Calculated properties

| Formula | Symmetry | System | Theory | Volume [Å³ per atom] |
|---|---|---|---|---|
| antiperovskite Sr3SnO | Pm-3m | -3% biaxial strain in the (001) plane | TPSS | 26.4 |